Computed values

1. tetragonal Ge2HfO6Sn in No. 123: MACE-MPA-0 (machine-learned potential) lowest q = 0 optical phonon frequency ν_opt (minus sign if imaginary) -240.5 cm⁻¹
2. tetragonal BaO8PbW2 in No. 82: PBEsol theoretical density 7.388 g/cm³, mean distance to the closest neighbouring atom 1.941 angstrom, a-axis length 5.556 angstrom, lattice parameter c 12.23 angstrom, average nearest-neighbor distance at the 8-coordinate Pb site 2.648 angstrom
3. tetragonal Ga2LaO6Sc in No. 123: PBEsol E_form -2.4 eV atom⁻¹
4. tetragonal O6PbSr2Ti in No. 99: PBE+rVV10L calculated band gap 0.6 eV
5. TiPtSSe3 in P3m1, on the lattice of SnPtSSe3: HSE06 calculated band gap 0.0 eV
6. rhombohedral CrO3V in No. 155: PET-OMat-S (machine-learned potential) (remark: not the ground state) atomic volume 11 Å^3/atom
7. CrF3 in R-3c, +1.2% biaxial strain in the (0001) plane: PBEsol strain along the (0001) plane normal -0.757 %
8. monoclinic PtS4Zr in No. 12, -1.6% uniaxial strain along [001]: PBE0@PBE calculated Eg (direct) 2.148 eV
9. cubic LaN in No. 225, on the lattice of TmN: SCAN electronic DOS in a window of about ±0.2 eV centered on the Fermi energy 0.330 states/eV per atom
10. tetragonal CN2Nb2V in No. 107: SevenNet-l3i5 (machine-learned potential) atomic volume 11 Å^3/atom
11. trigonal InN2Y in No. 164, on the lattice of YScN2: PW91 calculated band gap 0.7 eV
12. monoclinic GeO16TiZr6 in No. 5: r2SCAN d_min(O–first shell) 1.781 angstrom, largest O–ligand distance in the first coordination shell 2.211 angstrom
13. trigonal Al2Ga4N3P3 in No. 156: LDA E_form -0.5 eV atom⁻¹
14. trigonal BNb4PSe2 in No. 164: PBE theoretical density 7.173 g/cm³, mean distance to the closest neighbouring atom 2.456 angstrom, a-axis length 3.530 angstrom, lattice parameter c 12.26 angstrom, average nearest-neighbor distance at the 6-coordinate Se site 2.769 angstrom
15. BAlN2 in P4/mmm: r2SCAN (remark: doubtful) electronic DOS in a window of about ±0.2 eV centered on the Fermi energy 0.052 states/eV per atom
16. Heusler CuNi2Sn: rSCAN electronic DOS in a window of about ±0.2 eV centered on the Fermi energy 0.509 states/eV per atom, Fermi velocity averaged over the Fermi surface 6.609 10⁵ m/s